Relaxed structures from a DFT study of Hf on Si's site near the interface of Si4O5N2 on Si(001)

They can include metastable forms and reference structures, such as a clean host or a free molecule. Learned potentials proposed many of the starting structures, and made any amorphous part.

A periodic cell (H6HfN22O54Si153), relaxed in HSE06:
236
Lattice="11.5491 0 0 0 11.5491 0 -0.5436 -0.5228 28.8671" pbc="T T T"
O 10.915 7.38 0.195
O 3.298 11.344 0.368
O 0.393 11.403 0.369
Si 10.299 11.46 0.534
Si 9.163 3.789 0.629
O 5.126 6.046 0.608
Si 4.572 7.564 0.675
Si 4.938 11.272 0.661
Si 2.183 3.55 0.849
Si 5.067 3.268 0.859
Si 9.47 7.487 1.031
Si 2.28 7.591 1.075
Si 1.848 11.374 1.175
O 5.582 8.094 1.836
Si 9.54 1.783 1.892
Si 5.444 5.236 2.037
Si 9.55 9.611 1.995
Si 1.814 5.549 2.125
Si 5.459 1.464 2.185
Si 9.411 5.525 2.219
Si 5.538 9.675 2.308
Si 1.879 1.798 2.378
Si 1.814 9.434 2.414
Si 7.564 1.711 3.313
Si 7.398 5.589 3.401
Si 7.615 9.659 3.419
Si 11.35 1.857 3.472
Si 11.401 5.567 3.474
Si 11.334 9.465 3.546
Si 3.676 5.577 3.565
Si 3.73 1.695 3.744
Si 3.694 9.564 3.764
Si 7.5 7.596 4.706
Si 7.498 3.654 4.754
Si 11.35 7.507 4.843
Si 11.36 11.445 4.825
Si 7.571 -0.075 4.861
Si 11.376 3.709 4.9
Si 3.709 7.523 4.915
Si 3.714 3.693 4.963
Si 3.66 11.41 5.125
Si 9.473 -0.113 6.223
Si 5.659 3.675 6.25
Si 9.409 3.7 6.188
Si 1.735 7.535 6.209
Si 9.399 7.53 6.153
Si 5.656 7.554 6.207
Si 1.751 3.685 6.265
Si 1.666 11.425 6.288
Si 5.671 11.403 6.279
Si 9.44 9.47 7.53
Si 1.727 1.778 7.632
Si 5.633 1.763 7.617
Si 9.454 1.79 7.59
Si 1.747 5.63 7.599
Si 5.656 5.628 7.576
Si 9.418 5.63 7.558
Si 1.707 9.466 7.563
Si 5.633 9.462 7.593
Si 3.683 1.748 8.934
Si 3.702 5.632 8.929
Si 11.354 5.63 8.939
Si 3.651 9.485 8.888
Si 7.549 9.479 8.94
Si 11.354 9.477 8.92
Si 7.542 1.752 8.962
Si 11.366 1.775 8.971
Si 7.539 5.63 8.967
Si -0.174 -0.167 10.32
Si 3.663 -0.175 10.292
Si 7.53 -0.166 10.334
Si -0.173 3.692 10.3
Si 3.688 3.673 10.265
Si 7.527 3.677 10.28
Si -0.174 7.581 10.285
Si 3.662 7.59 10.268
Si 7.539 7.574 10.302
Si 9.439 3.639 11.617
Si 1.774 3.653 11.635
Si 5.604 3.677 11.623
Si 9.468 7.601 11.643
Si 5.586 7.655 11.616
Si 1.765 -0.178 11.689
Si 5.569 -0.169 11.666
Si 9.46 -0.161 11.691
Si 1.748 7.552 11.66
Si 9.483 5.604 12.84
Si 5.541 5.683 12.837
Si 5.57 1.754 13.006
Si 1.757 5.578 12.96
Si 1.748 1.751 13.054
Si 9.443 1.758 13.052
Si 1.804 9.455 13.078
Si 5.619 9.516 13.112
Si 9.45 9.489 13.081
Si 7.515 5.766 14.03
Si -0.213 5.422 14.24
Si 3.703 5.658 14.292
Si -0.186 1.704 14.429
Si 7.481 1.718 14.373
Si 3.683 1.806 14.418
Si -0.15 9.409 14.396
Si 3.715 9.448 14.518
Si 7.556 9.619 14.516
Si 7.33 3.853 15.275
Si -0.126 7.346 15.514
Si 7.529 7.533 15.576
Si 3.615 3.795 15.727
Si -0.187 -0.24 15.791
Si 3.742 -0.104 15.792
Si -0.269 3.603 15.825
Si 3.747 7.455 15.846
Si 7.614 -0.016 16.048
Si 9.061 3.845 16.745
Si 5.62 4.441 16.777
Si 9.483 7.054 16.755
H 1.732 1.72 16.941
Si 1.702 6.837 16.877
Si 5.784 6.789 16.938
Si 1.752 0.221 16.97
Si 1.705 4.351 17.037
Si 5.569 -0.039 17.305
N 9.283 5.409 17.415
Si 9.674 -0.054 17.454
O 8.287 2.739 17.763
O 1.414 7.776 18.192
O 5.354 10.116 18.2
O 6.029 3.947 18.321
N 5.628 1.344 18.418
N 9.751 7.625 18.383
O 9.446 10.214 18.419
O 10.236 1.07 18.534
O 1.976 3.721 18.535
O 6.279 6.973 18.497
Si 6.882 2.593 18.586
Si 9.682 6.011 18.944
Si 1.842 -0.042 19.289
Si 9.374 8.928 19.387
O 11.103 5.453 19.48
Si 4.421 9.943 19.542
N 3.546 -0.105 19.595
Si 1.822 8.356 19.629
O 3.427 8.658 19.552
Si 4.517 1.321 19.781
N 1.039 1.49 19.912
Si 7.126 7.079 19.878
N 1.173 9.976 19.893
Si 10.871 1.286 20.03
Si 1.905 3.046 20.011
N 7.792 8.679 20.001
O 7.37 2.322 20.093
N 8.476 5.959 20.129
N 3.463 2.526 20.56
O 1.349 7.114 20.654
O 10.386 9.006 20.7
O 7.545 -0.291 20.806
O 10.102 2.457 20.848
Si 0.434 5.721 20.82
O 5.407 9.716 20.801
O 10.683 -0.036 20.94
H 6.133 6.86 20.933
O 1.308 4.306 20.957
Si 7.009 9.753 21.06
Si -0.043 10.134 21.09
Si 7.011 1.19 21.217
N 5.336 1.154 21.33
Si 9.012 5.681 21.732
H 2.877 0.527 22.076
Si 3.855 1.617 22.064
N 10.747 5.911 22.051
Si 9.203 2.683 22.198
O 8.62 4.18 22.17
O 7.94 1.685 22.436
O 0.767 10.14 22.503
O 8.094 6.71 22.582
O 7.309 9.281 22.593
Si 7.226 7.842 23.329
O 5.643 7.452 23.392
O 10.116 2.472 23.493
O 3.935 2.053 23.635
H 1.357 4.91 23.727
Si 10.94 6.199 23.748
Si 1.044 10.797 23.983
O -0.155 0.294 24.11
O 10.739 7.765 24.152
N 0.861 5.546 24.335
O 3.259 8.153 24.34
O 2.444 0.008 24.36
H 7.089 4.396 24.429
O 9.63 5.541 24.482
Si 10.549 1.511 24.701
Si 4.724 7.558 24.718
Si 3.55 1.075 24.92
N 7.82 7.796 24.936
N 0.894 9.498 25.074
N 7.114 4.994 25.242
Si 8.384 6.145 25.345
O 4.607 6.08 25.415
Si 10.91 8.823 25.373
O 4.874 0.299 25.451
Si 2.23 8.569 25.543
O 9.767 9.949 25.464
O 9.294 0.943 25.574
O -0.085 2.411 25.644
N 5.383 8.669 25.854
Si 1.353 5.667 25.988
O 3.036 2.005 26.141
Si 7.062 8.896 26.056
N 7.271 10.626 26.057
Si 5.729 5.201 26.227
Si 8.911 -0.474 26.267
O 1.911 7.152 26.25
O 2.371 4.477 26.446
O 2.974 9.477 26.639
Si 5.914 -0.019 26.68
O 10.921 8.091 26.806
N 5.046 3.751 26.861
N 0.006 5.459 26.991
N 8.899 6.263 26.96
Si 3.357 3.333 27.051
Hf -0.463 3.486 27.2
Si 4.447 9.159 27.198
O 6.46 1.38 27.311
O 6.311 6.091 27.463
Si 10.481 6.671 27.452
O 7.459 8.448 27.572
O 9.243 -0.458 27.86
N 5.098 10.59 27.917
Si 5.963 2.78 28.002
Si 7.642 6.867 27.971
O 9.451 3.266 28.117
O 4.325 7.947 28.246
O 0.492 2.705 28.638
H 1.221 7.276 28.581
N 3.075 3.01 28.753
O 7.156 3.512 28.809

A periodic cell (H6HfN22O54Si153, charge -1, net moment 1 μB), relaxed in HSE06:
236
Lattice="11.5491 0 0 0 11.5491 0 -0.5436 -0.5228 28.8671" pbc="T T T"
O 10.916 7.378 0.195
O 3.299 11.344 0.357
O 0.399 11.402 0.352
Si 10.305 11.461 0.536
Si 9.167 3.79 0.636
O 5.132 6.048 0.605
Si 4.573 7.564 0.673
Si 4.939 11.276 0.663
Si 2.197 3.545 0.85
Si 5.084 3.273 0.865
Si 9.472 7.488 1.038
Si 2.282 7.588 1.076
Si 1.85 11.373 1.17
O 5.593 8.101 1.819
Si 9.539 1.78 1.892
Si 5.452 5.241 2.039
Si 9.552 9.614 1.996
Si 1.812 5.544 2.121
Si 5.463 1.465 2.184
Si 9.41 5.525 2.223
Si 5.543 9.677 2.307
Si 1.88 1.795 2.375
Si 1.816 9.434 2.412
Si 7.566 1.71 3.312
Si 7.399 5.594 3.405
Si 7.618 9.66 3.419
Si 11.352 1.855 3.469
Si 11.402 5.567 3.473
Si 11.337 9.464 3.547
Si 3.676 5.575 3.561
Si 3.732 1.697 3.74
Si 3.698 9.563 3.76
Si 7.503 7.599 4.712
Si 7.494 3.655 4.755
Si 11.351 7.507 4.846
Si 11.363 11.444 4.829
Si 7.575 -0.075 4.863
Si 11.375 3.708 4.899
Si 3.708 7.522 4.915
Si 3.714 3.693 4.962
Si 3.663 11.41 5.121
Si 9.408 3.7 6.187
Si 1.736 7.535 6.212
Si 9.402 7.529 6.158
Si 5.656 7.556 6.209
Si 9.475 11.434 6.226
Si 1.75 3.686 6.265
Si 5.657 3.678 6.252
Si 1.67 11.422 6.289
Si 5.673 11.404 6.279
Si 9.441 9.47 7.531
Si 1.728 1.778 7.63
Si 5.631 1.765 7.616
Si 9.454 1.791 7.587
Si 1.746 5.63 7.598
Si 5.653 5.629 7.575
Si 9.421 5.628 7.556
Si 1.711 9.465 7.565
Si 5.631 9.464 7.593
Si 3.683 1.748 8.936
Si 3.7 5.634 8.932
Si 11.355 5.628 8.94
Si 3.653 9.484 8.894
Si 7.549 9.48 8.94
Si 11.355 9.477 8.922
Si 7.541 1.752 8.96
Si 11.365 1.774 8.97
Si 7.539 5.631 8.965
Si -0.176 -0.165 10.322
Si 3.662 -0.174 10.297
Si 7.528 -0.166 10.335
Si -0.17 3.692 10.302
Si 3.687 3.674 10.267
Si 7.526 3.678 10.279
Si -0.174 7.58 10.287
Si 3.661 7.588 10.275
Si 7.538 7.575 10.302
Si 9.438 3.638 11.616
Si 1.775 3.651 11.637
Si 5.603 3.679 11.623
Si 9.468 7.604 11.64
Si 5.587 7.655 11.617
Si 1.762 -0.176 11.69
Si 5.569 -0.168 11.667
Si 9.458 -0.159 11.691
Si 1.747 7.552 11.66
Si 9.483 5.606 12.838
Si 5.542 5.683 12.838
Si 5.568 1.756 13.006
Si 1.757 5.579 12.96
Si 1.748 1.75 13.058
Si 9.441 1.758 13.053
Si 1.803 9.456 13.075
Si 5.619 9.517 13.113
Si 9.448 9.491 13.082
Si 7.516 5.765 14.033
Si -0.214 5.425 14.242
Si 3.702 5.66 14.295
Si -0.188 1.706 14.432
Si 7.479 1.721 14.376
Si 3.685 1.808 14.421
Si -0.15 9.41 14.396
Si 3.711 9.45 14.519
Si 7.555 9.619 14.521
Si 7.328 3.854 15.28
Si -0.127 7.349 15.515
Si 7.527 7.532 15.579
Si 3.615 3.795 15.73
Si -0.19 -0.239 15.792
Si 3.742 -0.103 15.794
Si -0.269 3.606 15.826
Si 3.745 7.457 15.848
Si 7.614 -0.017 16.048
Si 9.061 3.846 16.746
Si 5.619 4.444 16.78
Si 9.481 7.057 16.753
Si 1.7 6.836 16.875
Si 5.782 6.788 16.939
Si 1.75 0.224 16.969
H 1.724 1.723 16.958
Si 1.703 4.356 17.034
Si 5.57 -0.039 17.303
N 9.281 5.412 17.419
Si 9.672 -0.051 17.452
O 8.289 2.745 17.775
O 1.413 7.774 18.196
O 5.356 10.12 18.21
O 6.026 3.948 18.329
N 5.629 1.344 18.424
N 9.75 7.627 18.387
O 9.449 10.221 18.428
O 10.234 1.071 18.54
O 1.974 3.726 18.539
O 6.276 6.976 18.503
Si 6.881 2.596 18.588
Si 9.682 6.013 18.943
Si 1.841 -0.041 19.285
Si 9.375 8.93 19.387
O 11.101 5.455 19.485
Si 4.421 9.946 19.546
N 3.544 -0.104 19.603
Si 1.821 8.357 19.629
O 3.427 8.661 19.561
Si 4.516 1.321 19.781
N 1.038 1.492 19.916
Si 7.127 7.082 19.877
N 1.172 9.977 19.894
Si 10.87 1.287 20.03
Si 1.904 3.049 20.01
N 7.793 8.681 20.005
O 7.366 2.326 20.099
N 8.477 5.962 20.131
N 3.462 2.527 20.562
O 1.349 7.116 20.659
O 10.385 9.008 20.705
O 7.543 -0.288 20.812
Si 0.434 5.723 20.821
O 5.406 9.717 20.808
O 10.684 -0.033 20.946
O 10.101 2.457 20.852
H 6.138 6.863 20.937
O 1.308 4.307 20.962
Si 7.008 9.755 21.061
Si -0.043 10.136 21.089
Si 7.007 1.192 21.219
N 5.333 1.155 21.334
Si 9.013 5.683 21.732
H 2.873 0.53 22.079
Si 3.851 1.619 22.063
N 10.748 5.912 22.053
Si 9.199 2.685 22.198
O 8.619 4.182 22.172
O 7.935 1.688 22.44
O 0.769 10.141 22.503
O 8.097 6.711 22.585
O 7.311 9.284 22.595
Si 7.228 7.843 23.33
O 5.645 7.452 23.391
O 10.11 2.473 23.494
O 3.932 2.056 23.635
H 1.359 4.912 23.725
Si 10.942 6.198 23.749
Si 1.042 10.799 23.982
O -0.159 0.294 24.106
O 10.741 7.765 24.153
N 0.864 5.546 24.335
O 3.26 8.154 24.335
O 2.439 0.013 24.362
H 7.094 4.398 24.427
O 9.632 5.542 24.483
Si 10.545 1.511 24.7
Si 4.726 7.559 24.717
Si 3.55 1.078 24.921
N 7.822 7.798 24.936
N 0.895 9.5 25.072
N 7.116 4.996 25.239
Si 8.387 6.147 25.347
O 4.873 0.298 25.446
O 4.609 6.079 25.412
Si 10.911 8.823 25.374
Si 2.232 8.572 25.539
O 9.768 9.95 25.463
O 9.292 0.941 25.573
O -0.086 2.411 25.638
N 5.384 8.67 25.852
Si 1.358 5.668 25.989
O 3.038 2.009 26.142
Si 7.063 8.896 26.057
N 7.271 10.626 26.053
Si 5.732 5.201 26.226
O 1.914 7.155 26.245
Si 8.911 -0.475 26.27
O 2.375 4.478 26.445
O 2.977 9.483 26.63
Si 5.912 -0.02 26.679
O 10.923 8.091 26.805
N 5.051 3.751 26.856
N 0.01 5.461 26.989
N 8.902 6.265 26.96
Si 3.363 3.334 27.057
Hf -0.445 3.484 27.202
Si 4.447 9.16 27.198
O 6.461 1.38 27.301
O 6.315 6.097 27.457
Si 10.483 6.67 27.455
O 7.461 8.449 27.571
O 9.243 -0.459 27.86
N 5.099 10.59 27.913
Si 5.971 2.781 28
Si 7.645 6.869 27.976
O 9.483 3.268 28.139
O 4.318 7.941 28.234
O 0.534 2.69 28.609
H 1.223 7.276 28.582
N 3.094 3.015 28.755
O 7.18 3.52 28.773

A periodic cell (H12HfN44O108Si307), relaxed in HSE06:
472
Lattice="11.5491 11.5491 0 -11.5491 11.5491 0 -0.5436 -0.5228 28.8671" pbc="T T T"
O -0.627 7.372 0.185
O -0.642 18.836 0.17
O 0.39 11.36 0.329
O -8.257 11.337 0.362
O 3.305 11.326 0.357
O -11.161 11.397 0.374
Si -1.252 11.429 0.509
O 5.148 6.049 0.613
Si -6.615 11.258 0.643
Si 10.294 11.45 0.552
Si -2.267 15.393 0.572
O 5.137 17.577 0.613
Si -2.364 3.78 0.653
Si -6.979 7.539 0.682
Si 4.577 7.562 0.672
Si 4.946 11.262 0.652
Si 2.143 15.116 0.679
Si 2.252 3.534 0.82
Si 5.096 14.811 0.85
Si -6.368 14.85 0.846
Si -2.073 7.473 1.022
Si -2.081 19.007 1.008
Si 2.283 7.582 1.063
Si 1.843 11.355 1.142
Si 2.272 19.137 1.054
Si -9.703 11.368 1.174
O 5.581 8.093 1.838
Si -1.987 13.345 1.825
O -5.991 8.078 1.858
Si 9.536 13.321 1.907
Si -2.002 9.597 1.987
Si 9.556 9.585 1.982
Si 5.451 16.769 2.043
Si 1.821 5.532 2.1
Si -6.08 16.806 2.054
Si 1.782 17.078 2.057
Si -2.139 5.523 2.228
Si -6.067 13.017 2.153
Si 5.465 13.005 2.174
Si -2.174 17.072 2.231
Si -6.019 9.666 2.305
Si 5.541 9.675 2.307
Si 1.833 13.376 2.26
Si 1.814 9.427 2.402
Si -9.664 13.348 2.361
Si 1.815 20.975 2.409
Si -3.965 13.27 3.274
Si 7.559 13.256 3.319
Si -4.151 5.59 3.408
Si -3.938 9.654 3.408
Si 7.619 9.654 3.412
Si -0.201 13.408 3.43
Si -0.158 17.111 3.446
Si -4.156 17.155 3.431
Si -0.189 1.858 3.468
Si -0.138 5.56 3.464
Si -0.214 9.459 3.534
Si 3.645 17.108 3.524
Si -0.213 21.006 3.539
Si 3.674 5.573 3.554
Si -7.804 13.249 3.715
Si 3.684 13.268 3.665
Si -7.859 9.563 3.761
Si 3.691 9.566 3.754
Si -4.052 7.598 4.705
Si 7.5 7.61 4.72
Si -4.051 15.198 4.746
Si -0.194 7.502 4.833
Si -0.189 11.448 4.8
Si 11.363 11.442 4.817
Si -3.967 11.484 4.833
Si 7.497 15.202 4.755
Si -0.198 19.048 4.831
Si -0.17 3.707 4.897
Si 3.707 7.524 4.905
Si 7.57 11.47 4.856
Si 3.697 15.236 4.934
Si -0.175 15.253 4.873
Si 3.696 19.058 4.889
Si -7.833 15.238 4.952
Si -7.885 11.42 5.106
Si 3.636 11.439 5.076
Si -2.147 7.529 6.144
Si -2.138 3.699 6.184
Si -5.906 7.549 6.191
Si 1.736 7.535 6.203
Si 5.649 7.56 6.207
Si -2.074 11.441 6.204
Si 5.649 11.417 6.248
Si 9.474 11.438 6.215
Si -5.892 15.222 6.242
Si -2.137 15.247 6.174
Si 1.743 15.232 6.248
Si 5.643 15.222 6.23
Si -2.144 19.08 6.151
Si 1.734 19.08 6.198
Si 1.754 3.684 6.259
Si -9.878 11.428 6.277
Si -5.872 11.411 6.257
Si 1.662 11.43 6.27
Si -2.107 9.474 7.516
Si 1.707 9.473 7.55
Si 9.444 9.474 7.526
Si -2.129 17.176 7.55
Si 1.711 21.017 7.55
Si 1.727 1.778 7.627
Si -5.901 5.625 7.562
Si -2.13 5.63 7.552
Si 1.748 5.63 7.593
Si -5.92 9.465 7.571
Si 5.618 9.478 7.576
Si -5.918 13.312 7.61
Si -2.096 13.339 7.579
Si 1.722 13.328 7.621
Si 5.625 13.315 7.604
Si 9.453 13.339 7.586
Si -5.895 17.178 7.569
Si 1.744 17.176 7.587
Si -0.195 5.632 8.933
Si 3.701 5.633 8.925
Si -7.896 9.49 8.876
Si -4.003 9.48 8.923
Si -0.195 9.482 8.908
Si 3.646 9.492 8.882
Si 7.541 9.488 8.924
Si -7.867 13.298 8.93
Si 3.679 13.3 8.925
Si -0.195 17.179 8.931
Si 3.698 17.18 8.92
Si -0.191 21.031 8.912
Si -0.184 1.778 8.967
Si -4.015 5.629 8.955
Si -4.009 13.303 8.953
Si -0.186 13.326 8.963
Si 7.535 13.304 8.951
Si -4.011 17.18 8.959
Si -0.174 -0.164 10.316
Si -4.024 3.679 10.275
Si -0.173 3.696 10.297
Si -7.887 7.592 10.257
Si -4.012 7.576 10.289
Si -0.175 7.586 10.277
Si 3.659 7.594 10.261
Si 7.533 7.58 10.288
Si -7.887 11.376 10.287
Si -4.022 11.383 10.324
Si -0.176 11.384 10.313
Si 3.66 11.379 10.288
Si 7.526 11.387 10.327
Si -7.863 15.224 10.263
Si -4.024 15.229 10.276
Si -0.173 15.243 10.294
Si 3.686 15.224 10.26
Si -0.174 19.133 10.276
Si -2.11 3.645 11.614
Si 1.773 3.658 11.635
Si -2.084 7.604 11.633
Si -5.964 7.658 11.607
Si 5.582 7.659 11.61
Si -5.948 15.232 11.622
Si -2.11 15.189 11.611
Si 1.773 15.204 11.63
Si 5.602 15.229 11.621
Si -2.085 19.155 11.629
Si 1.745 7.557 11.655
Si -9.785 11.376 11.685
Si -5.981 11.384 11.66
Si -2.092 11.389 11.683
Si 1.762 11.375 11.684
Si 5.567 11.386 11.663
Si 9.458 11.393 11.684
Si 1.748 19.105 11.651
Si -2.062 5.612 12.839
Si -6.004 5.688 12.832
Si 5.537 5.691 12.837
Si -2.068 17.158 12.83
Si -2.104 1.763 13.05
Si 1.756 5.586 12.96
Si -5.981 13.307 13.005
Si -2.105 13.308 13.048
Si 5.568 13.306 13.01
Si 1.759 17.132 12.953
Si -9.745 9.457 13.072
Si -5.929 9.52 13.107
Si -2.101 9.492 13.076
Si 1.801 9.459 13.076
Si 5.615 9.521 13.11
Si 9.448 9.492 13.072
Si -9.802 13.303 13.054
Si 1.748 13.302 13.05
Si -4.03 5.774 14.027
Si -4.034 17.318 14.022
Si -0.211 5.436 14.245
Si -0.214 16.977 14.23
Si 3.697 5.67 14.297
Si 3.704 17.212 14.286
Si -0.186 1.71 14.431
Si -0.152 9.415 14.395
Si -4.068 13.271 14.369
Si -0.184 13.253 14.426
Si 7.483 13.276 14.373
Si -7.869 13.363 14.42
Si 3.676 13.355 14.421
Si -0.15 20.961 14.387
Si -7.834 9.454 14.514
Si 3.711 9.454 14.52
Si -3.993 9.624 14.513
Si 7.555 9.621 14.509
Si -4.216 3.863 15.274
Si -4.226 15.406 15.268
Si -0.122 7.359 15.524
Si -0.126 18.898 15.507
Si -4.015 7.54 15.577
Si -4.02 19.084 15.568
Si 3.604 3.807 15.732
Si 3.61 15.35 15.724
Si -0.268 3.614 15.828
Si -7.798 7.459 15.843
Si -11.736 11.309 15.789
Si -0.189 11.313 15.796
Si 3.728 11.446 15.803
Si -7.806 11.45 15.792
Si -0.272 15.155 15.815
Si 3.739 7.465 15.86
Si 7.613 11.535 16.044
Si -3.932 11.539 16.05
Si -2.485 3.863 16.746
Si -2.492 15.395 16.732
Si -2.067 18.605 16.749
Si -2.062 7.077 16.766
Si -5.933 15.991 16.777
Si 5.617 15.995 16.773
Si -5.761 6.794 16.937
Si 5.784 6.791 16.931
Si 1.693 6.871 16.915
H -9.822 13.268 16.943
Si 1.703 18.391 16.87
Si 1.741 11.742 17.004
Si -9.796 11.769 16.971
H 1.723 13.242 16.993
Si 1.699 15.903 17.032
Si 1.7 4.37 17.052
Si -5.977 11.514 17.305
Si 5.566 11.511 17.3
N -2.258 5.428 17.419
N -2.267 16.958 17.401
Si -1.875 11.516 17.461
Si 9.671 11.489 17.451
O -3.256 2.75 17.759
O -3.267 14.294 17.753
O 1.389 7.826 18.223
O -6.189 10.117 18.198
O 5.348 10.12 18.201
O 1.414 19.333 18.182
O -5.519 15.497 18.322
O 6.031 15.499 18.317
N -1.79 7.644 18.4
O -2.082 10.24 18.441
O 9.44 10.206 18.412
N -5.915 12.895 18.423
N 5.629 12.898 18.409
N -1.802 19.167 18.38
O -1.31 1.058 18.535
O 1.981 3.717 18.54
O -5.256 6.974 18.494
O 6.285 6.974 18.487
O -1.313 12.671 18.516
O 1.971 15.266 18.528
Si -4.663 14.145 18.59
Si 6.886 14.146 18.579
Si -1.854 6.024 18.949
Si -1.867 17.551 18.934
Si -9.7 11.505 19.292
Si 1.833 11.506 19.339
Si -2.167 8.949 19.407
Si -2.176 20.47 19.384
O -0.432 5.464 19.479
O -8.117 8.657 19.543
Si -7.123 9.942 19.539
Si 4.418 9.951 19.545
O -0.44 16.997 19.459
O 3.412 8.676 19.563
N -7.995 11.444 19.596
N 3.545 11.453 19.597
Si 1.825 19.905 19.622
Si 1.808 8.376 19.676
Si -7.022 12.869 19.788
Si 4.519 12.877 19.772
N 1.043 1.484 19.912
Si -4.412 7.082 19.877
N -10.369 9.975 19.898
N 1.035 13.048 19.929
Si -4.421 18.616 19.872
Si -0.674 1.275 20.03
Si 1.909 3.04 20.015
N -3.753 8.685 20.005
N 7.794 8.667 20.003
N 1.181 9.995 20.026
Si -0.689 12.877 20.019
Si 1.911 14.601 20.009
N -3.061 5.959 20.133
O -4.161 13.866 20.093
O 7.376 13.866 20.084
N -3.076 17.485 20.117
N -8.085 14.065 20.569
N 3.471 14.084 20.553
O 1.348 18.662 20.641
O 1.357 7.111 20.677
O -1.176 9.038 20.742
O -1.16 20.55 20.692
O -1.444 2.447 20.845
Si 0.442 5.716 20.826
O -6.143 9.715 20.802
O 5.408 9.714 20.799
O -4.002 11.255 20.826
O 7.547 11.251 20.797
Si 0.433 17.268 20.802
H 6.128 6.844 20.919
H -5.407 6.861 20.929
O -0.945 11.546 20.885
O 10.693 11.506 20.948
O -1.414 14.042 20.891
O 1.315 15.861 20.95
O 1.312 4.299 20.96
Si 7.01 9.747 21.057
Si -4.542 9.751 21.069
Si -0.039 21.672 21.095
Si -0.099 10.204 21.157
Si -4.517 12.745 21.229
Si 7.013 12.733 21.206
N -6.196 12.716 21.338
N 5.34 12.703 21.317
Si -2.527 5.671 21.735
Si -2.543 17.214 21.723
N -0.807 17.444 22.025
N -0.793 5.906 22.052
H -8.647 12.044 22.077
H 2.869 12.101 22.076
Si -7.689 13.151 22.069
Si 3.865 13.173 22.058
Si -2.341 2.666 22.197
O -2.911 4.168 22.175
O -2.924 15.72 22.201
Si -2.31 14.234 22.252
O -3.574 13.227 22.447
O 7.936 13.228 22.429
O -10.785 10.107 22.512
O -3.452 6.694 22.583
O -4.246 9.265 22.598
O 7.309 9.278 22.59
O 0.553 10.401 22.641
O -3.467 18.254 22.555
Si -4.327 7.822 23.328
Si 7.222 7.832 23.317
O -5.91 7.429 23.385
O 5.636 7.45 23.379
O -1.433 2.424 23.487
O -7.635 13.585 23.641
O 3.971 13.601 23.63
O -1.404 14.018 23.562
H 1.366 4.881 23.726
Si -0.585 6.196 23.746
H 1.288 16.37 23.711
Si -0.62 17.724 23.721
Si -10.516 10.743 24.003
O -0.173 0.233 24.136
O -0.767 7.767 24.145
Si 1.013 10.938 24.128
O -0.811 19.301 24.09
N 0.886 5.535 24.328
O 3.253 8.169 24.326
N 0.825 17.028 24.322
H -4.432 4.371 24.409
O -8.313 8.066 24.357
O -9.131 11.532 24.374
O 2.519 11.527 24.351
H -4.5 15.953 24.363
O -1.935 17.089 24.449
O -1.895 5.542 24.479
O 0.043 12.136 24.587
Si -1.005 1.469 24.703
Si -6.829 7.509 24.713
Si 4.713 7.557 24.702
N -3.728 7.771 24.933
Si -8.021 12.601 24.92
Si 3.601 12.614 24.91
Si -1.075 13.24 24.932
N -3.729 19.325 24.922
N 0.887 9.542 25.101
N 0.889 20.983 25.087
N -4.407 4.959 25.229
N -4.463 16.537 25.185
Si -3.151 6.124 25.339
Si -3.181 17.664 25.318
O -6.916 6.029 25.402
O 4.585 6.073 25.392
Si -0.639 8.836 25.363
O -1.778 9.976 25.407
O -6.704 11.799 25.427
O 4.927 11.85 25.444
Si -0.641 20.29 25.367
Si 2.228 8.597 25.529
O 9.785 9.878 25.54
O -0.095 2.39 25.631
Si -9.349 8.467 25.558
O 9.297 12.445 25.581
O -2.349 12.505 25.611
N -6.18 8.629 25.845
N 5.385 8.653 25.846
Si 1.377 5.673 25.98
Si 7.067 8.868 26.047
N -4.3 10.583 26.038
O -0.54 14.337 25.977
Si 1.326 17.091 25.973
Si -4.502 8.857 26.051
N 7.286 10.593 26.058
O -8.513 13.542 26.144
O 3.048 13.521 26.128
Si -5.794 5.155 26.212
O 1.9 7.175 26.228
Si -2.667 11.052 26.25
Si -5.832 16.74 26.188
O 1.833 18.598 26.245
Si 8.922 11.034 26.289
O 2.452 16.009 26.383
O 2.394 4.481 26.456
O 2.986 9.485 26.632
O -8.606 9.364 26.665
Si -5.665 11.48 26.653
Si 5.943 11.51 26.684
O -0.612 19.442 26.736
O -0.664 8.101 26.794
N -6.479 15.276 26.823
N 5.081 15.251 26.841
N -2.681 17.742 26.937
N 0.024 5.466 26.977
N -2.641 6.236 26.956
Si -8.164 14.871 27.044
Si 3.384 14.851 27.026
N -0.013 16.794 27.017
Hf -0.417 3.484 27.186
Si -7.112 9.105 27.195
Si 4.455 9.15 27.19
O -5.128 12.876 27.279
O 6.5 12.896 27.33
Si -1.063 6.666 27.44
Si -0.431 15.161 27.354
O -5.257 17.625 27.433
Si -1.09 18.059 27.436
O -5.224 6.047 27.453
O -4.101 8.414 27.567
O 7.466 8.412 27.559
O -2.325 11.031 27.841
N -6.476 10.549 27.895
N 5.111 10.576 27.912
O 9.229 11.082 27.884
Si -5.506 14.322 27.938
Si -3.916 18.378 27.949
Si -3.904 6.834 27.965
Si 6 14.306 27.997
O -1.994 3.268 28.199
O 4.325 7.942 28.241
O -7.188 7.902 28.253
O 0.635 14.371 28.259
O -1.729 15.157 28.279
O 0.632 2.683 28.541
O -4.156 14.984 28.517
H 1.231 7.272 28.567
H 1.207 18.85 28.566
N 3.118 14.548 28.733
O -4.336 3.499 28.764
N -8.377 14.561 28.758
